Calculated properties

We ran PBEsol on P randomly substituted for Al in CuAl2 in I4/mcm (6.2 defects per 100 lattice sites, i.e. 9% of the Al sublattice) and found that its atomic RMSD from ideal lattice sites is 0.11 Å and its maximum principal strain of any cell against the equal-volume ideal crystal, uncertainty up to 2 percentage points is 1.1 %.

When the band of the antisymmetric C-H stretch of CH3 bonded to N (4 modes per cell) at the reacting site after the step SiMe3* → SiMe2* + Me* (earlier: SiMe3(NMe2) dissociates at its bond to NMe2) on clean Al(111) (1.1 nm² per periodic cell) is calculated with rev-vdW-DF2 (remark: not checked against measurements; the product may have lower forms), the out-of-plane IR intensity per cell is 16 km/mol.

We ran RPBE on the Σ11 (332)[1-10] symmetric tilt grain boundary in bcc Mo (pulled along its normal at 0 K with the lateral lattice held, 38-site bicrystal 4.5 Å across at its narrowest with boundaries 13 Å apart, 450 eV cutoff) (remark: not checked against measurements; usually a few % past an instability) and found that its ideal tensile strength σ_max (peak normal stress) is 24.8 GPa.

When the band of the Si-O stretch of OH bonded to Hf and Si (mixed with the torsion of OH bonded to Si; 2 modes per cell) at the reacting site before the step Hf-O-H* + InMe3 → Hf-O-InMe2* + CH4 (earlier: HfCl4 binds at O-H and loses Cl as HCl, then H2O replaces the grafted group's Cl with OH, releasing HCl (three times)) on alpha-cristobalite SiO2 (101) surface carrying 4.9 × 10¹⁴ single silanols/cm² (1.6 nm² per periodic cell) is calculated with rev-vdW-DF2, the mean bond distance of the stretching bonds is 1.682 Å.

We ran HSE06//r²SCAN+rVV10 on the reaction N(surface) + 3 HBr(g) → 3 Br(surface) + NH3(g) on initially bare GaN(10-10) after substitution of 4.1 N per nm², each by 3 Br (0.99 nm² slab cell) (remark: not checked against measurements; a rebuilt layer, which a real surface needn't reach) and found that its mean ΔE_rxn from zero up to this coverage is -3.08 eV and its average reaction energy from 3.0 per nm² to this coverage is -2.07 eV.

When Li on the Al site in AlN (charge +1, spin 3/2, about C3v symmetry, nucleus: Al with 4 N at 1.87 to 1.92 Å, 1.92 Å from the atom with the most spin, mean of 3 alike) is calculated with HSE06 (remark: the isotropic part lacks core polarization), the aluminum-27 A-tensor principal value closest to zero is -6.78 MHz, the aluminum-27 A-tensor principal value ranked second by magnitude is -8.65 MHz and the aluminum-27 A-tensor principal value with the largest magnitude is -8.76 MHz.

When a Ga DB (3 N back-bonds) with Si on the Ga site, Si3N4 on polar Al0.25Ga0.75N, near-interface (depth 0.6 Å in Al0.25Ga0.75N from interface 1 between metal-polar (0001) Al0.25Ga0.75N and Si3N4) is calculated with TASK (remark: one site in one model; shallow levels aren't counted; the defect moves or rebonds away from this site), the equilibrium charge state with E_F = E_VBM of Al0.25Ga0.75N is 2 e and the charge state with the lowest formation energy for E_F at the CBM of Al0.25Ga0.75N is 0.00 e.

When an O atom (bonded to 2 In and 2 Zn; 3.38 Å from the defect) at an O vacancy (charge +2; the missing O was bonded to 3 In and 1 Zn; nearest metals In at 2.0 Å, Zn at 2.3 Å, In at 2.4 Å, In at 2.7 Å and In at 3.5 Å) in amorphous In-Zn oxide (In:Zn = 1:3) is calculated with HSE06 on r²SCAN geometries (remark: such values missed their lab check; a learned potential made the glass; includes a lasting rearrangement of the glass), the NQCC C_Q for ¹⁷O is 3.34 MHz.

When gaseous Zr(MeCp)2Me (name: methylbis(methylcyclopentadienyl)zirconium) is calculated with binary-encounter-Bethe (BEB) theory on G0W0 levels//ωB97X-D3(BJ) (remark: not checked against measurements), the Maxwell-averaged electron ionisation rate coefficient ⟨σv⟩ at T_e = 2 eV is 3e-15 m³/s, the Maxwell-averaged electron ionisation rate coefficient ⟨σv⟩ at T_e = 3 eV is 1.5e-14 m³/s, the Maxwell-averaged electron ionisation rate coefficient ⟨σv⟩ at T_e = 5 eV is 7.4e-14 m³/s and the Maxwell-averaged electron ionisation rate coefficient ⟨σv⟩ at T_e = 10 eV is 3.2e-13 m³/s.

When a Ga atom (neighbours O at 1.84, 1.85, 1.89 and 1.94 Å; nearest metal Zn at 3.00 Å; 4.5 Å from the defect) at an O vacancy holding one H (charge 0; as H on metal; the missing O was bonded to 1 Ga and 3 Zn; nearest metals Zn at 1.9 Å, Zn at 2.1 Å, Ga at 2.1 Å, Zn at 3.0 Å and Ga at 3.3 Å) in amorphous gallium zinc oxide with an atomic Ga:Zn ratio of 1:1 is calculated with HSE06 on r²SCAN geometries (remark: a learned potential made the glass; the structure isn't a minimum in HSE06; it may ionize in a larger cell; this form is never the stable one in HSE06), the s contribution to the local spin moment in the PAW sphere is 0.007 electrons, the l = 1 projected spin population in the atom's PAW augmentation sphere is 0.001 electrons and the d-projected spin population within the atomic PAW sphere is 0.000 electrons.

We ran HSE06 ΔSCF on r²SCAN+rVV10 geometries on an O atom (bonded to H and C, and to Hf of the surface; donating an H bond to O) of intact adsorbed hexafluoroacetylacetone (enol) on clean monoclinic HfO2(001) slab (coverage = 0.95/nm2) (remark: its lab check passed, but had no case like this; the surface is metastable, as it has a lower form; at best metastable, as a reacted form is lower; a bond of the surface opens) and found that its binding energy E_b of the oxygen 1s level with respect to the vacuum level of the surface without adsorbates (calibrated to one measured line) is 538.50 eV and its ΔBE(O 1s) vs. the substrate peak is 2.46 eV.

When an O atom (bonded to 2 Ga and 1 Zn; 3.68 Å from the defect) at interstitial H (charge -1; as a hydroxyl; nearest metals Zn at 2.5 Å, Ga at 2.5 Å, Ga at 2.5 Å, Ga at 2.6 Å and Ga at 2.8 Å) in amorphous gallium zinc oxide with an atomic Ga:Zn ratio of 5:1 is calculated with HSE06 on r²SCAN geometries (remark: such values missed their lab check; a learned potential made the glass; metals trap two of the electrons; includes a lasting rearrangement of the glass), the NQCC C_Q for ¹⁷O is 6.45 MHz.

When thermal ALD of Ir on Ir(211) from Ir(hfac)(CO)2, then NH3 (doses: 10 Pa for 2 s then 100 Pa for 10 s, with 5 s purges, hfac: hexafluoroacetylacetonate) is calculated with a mean-field microkinetic model on optB88-vdW//rev-vdW-DF2 (worse than guessing on published processes) (remark: this model missed its lab check; every site acts as a step edge in the model; the precursor already loosens a ligand as it lands; the model has no sink for the precursor's carbon, so any that stays limits growth; self-limited growth), the net growth per cycle (GPC) of Ir at 300 °C is 3.4 atoms/nm² and the net growth per cycle (GPC) of Ir at 400 °C is 3.8 atoms/nm².

When the reaction Co(iPr-amd)2(g) + 9/10 (CH3)3CNH2(g) → Co(s) + 9/10 CH3C(CH2)NH2(g) + 39/10 CH3CH2CH3(g) + 6/5 CHCNH2(g) + 14/5 HCN(g) (iPr-amd: N,N'-diisopropylacetamidinate) is calculated with optB88-vdW//rev-vdW-DF2 (remark: this method missed its lab check, putting depositions too far uphill), the electronic contribution to the reaction energy is 5.59 eV, the thermodynamic driving force as ΔG of reaction at 200 °C, each gas at 1 bar is -0.65 eV, the thermodynamic driving force as ΔG of reaction at 300 °C, each gas at 1 bar is -1.83 eV and the thermodynamic driving force as ΔG of reaction at 400 °C, each gas at 1 bar is -3.00 eV.

We ran PW6B95-D3(BJ)//ωB97X-D3(BJ) on the gas-phase protolysis Ga(CH3)2(NH2) + NH3 → Ga(CH3)(NH2)2 + CH4 (remark: the same calculation in ωB97M-V missed its lab check on activation energies) and found that its enthalpy of activation at 298 K (singlet pathway, from separated reactants) is 92.9 kJ mol⁻¹.

We ran r2SCAN on an O atom (bonded to 3 In; to 4 In without the defect; 3.89 Å from the defect) at interstitial H (charge +1; as a hydroxyl; nearest metals Zn at 2.4 Å, In at 2.6 Å, In at 2.7 Å, In at 2.8 Å and Zn at 2.8 Å) in amorphous In-Zn oxide (In:Zn = 5:1) (remark: not checked against measurements; a learned potential made the glass; without the cell's charged background, about 0.2 eV higher per unit of positive charge; with the core hole its sign may differ) and found that its O 1s binding energy shift without final-state effects, relative to the O average in the defect-free film is -0.33 eV and its initial-state O 1s core-level shift (CLS) from the same atom's binding energy in the pristine structure is -0.07 eV.